{"formula": "ordered Ta2W0.5Mo0.5(110) surface", "sg": "P4/mmm", "case": "4.5 Å thick film", "xc": "DFT (LDA)", "remark": "doubtful: it includes the strain energy of another functional's geometry", "surface energy [J/m2]": 3.0}
{"formula": "CaMgBi", "sg": "I4/mmm", "case": "(100) surface, 4.5 Å film", "xc": "r2SCAN+SOC", "remark": "doubtful: it includes the strain energy of another functional's geometry", "surface energy [J/m2]": 0.7}